DFT results

Q: What does MS0 give for the (100) surface of YZrAs (P4/nmm) (4.1 Å film)?
A: The density of states within about 0.2 eV of the Fermi energy is 1.669 states/eV per atom.

Task: estimate the DFT-PBEsol result for orthorhombic Cs₂Li₂CdHgSe₄ (C222).
Answer: mass per unit volume 5.472 g/cm^3, average nearest-neighbor distance ⟨dNN⟩ 2.871 Å, unit-cell parameter a 6.154 Å, unit-cell parameter b 14.56 Å, c 6.155 Å and mean separation ⟨d⟩ between mercury and its 4 closest neighbors 2.686 Å

Task: estimate the DFT-r2SCAN result for the (101) surface of La2Pd2Sn (P4/mbm) (12.2 Å film).
Answer: density of states within about 0.2 eV of the Fermi energy 0.586 states/eV per atom

Task: estimate the DFT (LDA) result for Ca_V in orthorhombic zinc orthovanadate (Cmce) (on 1 of 4 sublattice sites) (remark: doubtful: the moment doesn't fit the electron count, so bands are partly filled on this k-mesh).
Answer: net spin magnetization integrated over the cell 2.488 μ_B and largest local magnetic moment (spin contribution) 0.463 μ_B

Task: estimate the PBEsol+D3 result for the (001) surface of monoclinic RbHgSbSe₃ (P2₁/c) (4.2-Å-thick slab) (remark: doubtful: it includes the strain energy of another functional's geometry).
Answer: surface energy 0.43 J/m2

Task: estimate the DFT-r2SCAN result for the (001) surface of orthorhombic ScHfNi (Pnma) (7.6-Å-thick slab).
Answer: electron work function 2.96 eV

Q: What does DFT-PBEsol give for rhombohedral La₈CoPd₃ (R3̄m)?
A: The mass per unit volume is 7.038 g/cm^3, the average nearest-neighbor distance ⟨dNN⟩ is 2.800 Å, the unit-cell parameter a is 8.637 Å, the c is 16.32 Å, the mean separation ⟨d⟩ between palladium and its 6 closest neighbors is 2.924 Å and the mean separation ⟨d⟩ between cobalt and its 6 closest neighbors is 2.754 Å.

Q: What does MACE-MPA-0 (machine-learned potential) give for the (100) surface of monoclinic Zn₂Ge₃O₈ (C2/m) (9.6-Å-thick slab)?
A: The surface energy is 0.61 J/m2.

Q: What does DFT-HSE06 give for V_Nb[0] in rhombohedral NaBa₃NbO₆ (R3̄c) (44-atom supercell)?
A: The theoretical widest band gap in the vicinity of the Fermi level is 2.304 eV, the theoretical HOMO-LUMO gap is 1.274 eV, the net spin magnetization integrated over the cell is 5 μ_B and the largest local magnetic moment (spin contribution) is 0.655 μ_B.

Task: estimate the rSCAN result for monoclinic Cu₄SnSiS₆ (Cm) (remark: doubtful: it includes the strain energy of another functional's geometry).
Answer: Cu₂SiS₃–Cu₂SnS₃ mixing energy (Imm2 endmembers as reference) 4.024 meV atom⁻¹

Task: estimate the DFT-r2SCAN result for orthorhombic In₂GaAlPAs₃ (Fmm2).
Answer: formation enthalpy -0.46 eV/atom

Q: What does r2SCAN+SOC give for V_S[0] in cubic Pd₃Sb₂S₂ (I2₁3) (supercell size: 28 atoms, reference: pure elements) (remark: doubtful: it includes the strain energy of another functional's geometry)?
A: The defect formation enthalpy ΔHf is 0.99 eV.

Task: estimate the DFT-HSE06 result for Bᵢ[0] in tetragonal Pt₅ZnAs (P4/mmm) (28-atom supercell).
Answer: density of states within about 0.4 eV of the Fermi energy 0.178 states/eV per atom

Task: estimate the DFT-HSE06 result for V_Hf[0] in rhombohedral Ti₂Hf₂MoC₅ (R3̄m) (supercell size: 40 atoms, reference: pure elements) (remark: doubtful: it includes the strain energy of another functional's geometry).
Answer: defect formation enthalpy ΔHf 8.15 eV

Q: What does PBE0@PBE give for rhombohedral In₆WO₁₂ (R3̄)?
A: The theoretical widest band gap in the vicinity of the Fermi level is 4.328 eV and the theoretical HOMO-LUMO gap is 4.328 eV.

Q: What does DFT-PBEsol give for the (101̄0) surface of trigonal Pt₃GeBi₅ (P31m) (5.7-Å-thick slab)?
A: The electron work function is 4.11 eV.

Q: What does DFT-r2SCAN give for tetragonal Ti₂WGe₂ (P4/mbm)?
A: The density of states within about 0.2 eV of the Fermi energy is 0.350 states/eV per atom.

Q: What does DFT-PBEsol give for a (110) film of HfZr2Ag (about 9 Å thick, with Ti for the outermost Zr)?
A: The density of states within about 0.2 eV of the Fermi energy is 1.190 states/eV per atom, the spin polarisation near the Fermi level is 37.91 % and the largest local magnetic moment (spin contribution) is 0.997 μ_B.

Task: estimate the MACE-MPA-0 (machine-learned potential) result for Ge_Ag in cubic elemental silver (Fm3̄m) (on 1 of 27 sublattice sites).
Answer: substitutional energy 0.31 eV

Q: What does SCAN+rVV10 give for S_Ge[0] in monoclinic CuCrGeS₄ (C2/m) (28-atom supercell)?
A: The net spin magnetization integrated over the cell is 0.000 μ_B and the largest local magnetic moment (spin contribution) is 2.801 μ_B.

Task: estimate the rVV10 result for the (100) surface of monoclinic PtTe₅ (P2/m) (20.4-Å-thick slab).
Answer: electron work function 4.93 eV

Task: estimate the DFT-PBEsol result for a neutral Rb vacancy in Rb2ReFCl5 (I4mm) (36-atom cell).
Answer: theoretical widest band gap in the vicinity of the Fermi level 0.591 eV and theoretical HOMO-LUMO gap 0.000 eV

Q: What does DFT-HSE06 give for the (112̄0) surface of rhombohedral CdZn₄Se₄Te (R3m) (4.1-Å-thick slab)?
A: The average nearest-neighbor distance ⟨dNN⟩ is 2.429 Å, the height difference between the highest and lowest nuclei in the film is 3.207 Å and the minimum interatomic distance is 2.380 Å.

Q: What does DFT-r2SCAN give for the (110) surface of tetragonal VPd₂Cu (P4/mmm) (5.8-Å-thick slab)?
A: The surface energy is 1.97 J/m2.